{"compound": "hydroxyl-covered monoclinic ZrO2(-111) with a bridging OH density of 4.5 × 10¹⁴ cm⁻²", "system": "surface Zr atom (bonded to 6 O, and to F of the adsorbate; 1.6 Å below the adsorbate-free surface's top heavy atom) beside intact adsorbed XeF2, adsorbate coverage of 0.75 per nm²", "method": "HSE06 ΔSCF on r²SCAN+rVV10 geometries", "remark": "its lab check passed, but had no case like this; at best metastable, as a reacted form is lower; less sure for a transition metal in a compound", "core-level Zr 3d5/2 binding-energy shift (relative to the substrate's own line) [eV]": -0.16}